First-principles data

With r²SCAN, we obtain for tetragonal BaMgZrSe4 (P4/nbm) an electron effective mass m* of 0.88 mₑ. Calculations on AuAg (Fd-3m) with PBEsol+SOC (remark: doubtful: it includes the strain energy of another functional's geometry) yield an E_f of -0.03 eV per atom. In experiments on Ag0.5Au0.5 (alloy, Fm-3m), the formation enthalpy is -0.95 kcal/mol, or -0.0412 eV/atom (solid solution).